With r2SCAN, we obtain for the 12 O atoms (those within 4 Å of the defect) at an O vacancy (charge +2; the missing O was bonded to 2 Ga and 1 Zn; nearest metals Ga at 1.9 Å, Zn at 1.9 Å, Ga at 2.0 Å, Zn at 3.2 Å and Zn at 3.3 Å) in amorphous InGaZnO4 (cooled at 3 K/ps) (remark: not checked against measurements; a learned potential made the glass; without the cell's charged background, about 0.2 eV higher per unit of positive charge) an average defect-induced change in the initial-state O 1s binding energy of the same atoms of -0.04 eV.
Calculations on the 10 O atoms (those within 4 Å of the defect) at interstitial H (charge -1; as H on metal; nearest metals Zn at 1.7 Å, Zn at 1.9 Å, In at 2.2 Å, Zn at 2.7 Å and Ga at 3.5 Å) in amorphous In-Ga-Zn oxide (In:Ga:Zn = 1:1:2) with r2SCAN (remark: not checked against measurements; a learned potential made the glass; usually not the lowest form at this charge; without the cell's charged background, about 0.2 eV higher per unit of positive charge) yield an average defect-induced change in the initial-state O 1s binding energy of the same atoms of -0.24 eV.
With r2SCAN, we obtain for the 12 O atoms (those within 4 Å of the defect) at an O vacancy (charge +2; the missing O was bonded to 2 In and 2 Zn; nearest metals Zn at 2.3 Å, In at 2.5 Å, Zn at 2.6 Å, In at 3.1 Å and In at 3.3 Å) in amorphous InGaZnO_x (In/Ga/Zn molar ratio 4/2/3) (remark: not checked against measurements; a learned potential made the glass; without the cell's charged background, about 0.2 eV higher per unit of positive charge) an average defect-induced change in the initial-state O 1s binding energy of the same atoms of 0.19 eV.
With r2SCAN, we obtain for the 11 O atoms (those within 4 Å of the defect) at interstitial H (charge -1; as H on metal; nearest metals In at 1.9 Å, In at 2.0 Å, In at 2.9 Å, In at 3.0 Å and In at 3.2 Å) in amorphous In2O3 (remark: not checked against measurements; a learned potential made the glass; usually not the lowest form at this charge; without the cell's charged background, about 0.2 eV higher per unit of positive charge) an average defect-induced change in the initial-state O 1s binding energy of the same atoms of -0.10 eV.
With r2SCAN, we obtain for the 10 non-hydroxyl O atoms (those within 4 Å of the defect) at interstitial H (charge +1; as a hydroxyl; nearest metals Zn at 2.2 Å, In at 2.5 Å, In at 2.5 Å, Zn at 2.7 Å and In at 2.8 Å) in amorphous In-Zn mixed oxide with a molar In-to-Zn ratio of 5:1 (remark: not checked against measurements; a learned potential made the glass; without the cell's charged background, about 0.2 eV higher per unit of positive charge) an average defect-induced change in the initial-state O 1s binding energy of the same atoms of 0.04 eV.
With r2SCAN, we obtain for the 13 O atoms (those within 4 Å of the defect) at an O vacancy (charge 0; the missing O was bonded to 3 In; nearest metals In at 1.7 Å, In at 2.0 Å, In at 2.1 Å, In at 3.7 Å and In at 3.7 Å) in amorphous In-Ga mixed oxide with a molar In-to-Ga ratio of 3:1 (remark: not checked against measurements; a learned potential made the glass; the structure isn't a minimum in HSE06; it may ionize in a larger cell) an average defect-induced change in the initial-state O 1s binding energy of the same atoms of 0.11 eV.
With r2SCAN, we obtain for the 12 O atoms (those within 4 Å of the defect) at an O vacancy (charge +2; the missing O was bonded to 1 In and 2 Ga; nearest metals Ga at 2.2 Å, In at 2.3 Å, Ga at 2.4 Å, Ga at 3.4 Å and Zn at 3.5 Å) in amorphous InGaZnO_x (In/Ga/Zn molar ratio 2/3/1) (remark: not checked against measurements; a learned potential made the glass; without the cell's charged background, about 0.2 eV higher per unit of positive charge) an average defect-induced change in the initial-state O 1s binding energy of the same atoms of 0.35 eV.
Calculations on the model's 5 O atoms bonded to one Si and one Zr in the amorphous SiO2 in a stack of m-ZrO2(001) on a-SiO2 with PBEsol on HSE06 geometries (remark: atoms' shifts narrowly missed their lab check; one small model of the interface; includes this model's interface dipole) yield a mean initial-state O 1s binding-energy shift (relative to the mean line inside the monoclinic ZrO2) of -0.68 eV, a lowest initial-state O 1s binding-energy shift (relative to the mean line inside the monoclinic ZrO2) of -0.89 eV and a highest initial-state O 1s binding-energy shift (relative to the mean line inside the monoclinic ZrO2) of -0.52 eV.
With r2SCAN, we obtain for the 10 O atoms (those within 4 Å of the defect) at interstitial H (charge -1; as H on metal; nearest metals Zn at 1.6 Å, Zn at 1.7 Å, In at 2.6 Å, In at 2.7 Å and In at 3.5 Å) in amorphous In-Ga-Zn oxide (In:Ga:Zn = 3:1:1) (remark: not checked against measurements; a learned potential made the glass; usually not the lowest form at this charge; includes a lasting rearrangement of the glass; without the cell's charged background, about 0.2 eV higher per unit of positive charge) an average defect-induced change in the initial-state O 1s binding energy of the same atoms of -0.03 eV.
Calculations on the 19 O atoms (those within 4 Å of the defect) at an O vacancy holding one H (charge -1; as H on metal; the missing O was bonded to 1 In and 2 Ga; nearest metals In at 1.5 Å, Ga at 1.7 Å, Ga at 2.7 Å, Ga at 3.5 Å and In at 3.7 Å) in amorphous In-Ga oxide (In:Ga = 1:1) with r2SCAN (remark: not checked against measurements; a learned potential made the glass; metals trap two of the electrons, and in HSE06 such forms are almost never as stable as charge +1; without the cell's charged background, about 0.2 eV higher per unit of positive charge) yield an average defect-induced change in the initial-state O 1s binding energy of the same atoms of -0.04 eV.
With PBEsol on HSE06 geometries, we obtain for the model's 4 O atoms bonded to three Ga in the amorphous InGa3Zn2O8 in a stack of all-amorphous Al2O3-on-InGa3Zn2O8 stack (remark: atoms' shifts narrowly missed their lab check; one small model of the interface) an average O 1s binding-energy shift in the initial-state approximation, referenced to the mean of the oxygen atoms inside the amorphous InGa3Zn2O8 of 0.25 eV, a lowest initial-state contribution to the oxygen 1s chemical shift from the mean peak position inside the amorphous InGa3Zn2O8 of -0.30 eV and a highest O 1s core-level BE shift excluding final-state effects, referenced to the mean line inside the amorphous InGa3Zn2O8 of 0.72 eV.
Calculations on the 12 non-hydroxyl O atoms (those within 4 Å of the defect) at interstitial H (charge -1; as a hydroxyl; nearest metals Zn at 2.4 Å, Zn at 2.5 Å, Ga at 2.5 Å, Zn at 2.8 Å and In at 3.1 Å) in amorphous InGaZnO_x (In/Ga/Zn molar ratio 1/3/2) with r2SCAN (remark: not checked against measurements; a learned potential made the glass; metals trap two of the electrons, and in HSE06 such forms are almost never as stable as charge +1; includes a lasting rearrangement of the glass; without the cell's charged background, about 0.2 eV higher per unit of positive charge) yield an average defect-induced change in the initial-state O 1s binding energy of the same atoms of -0.12 eV.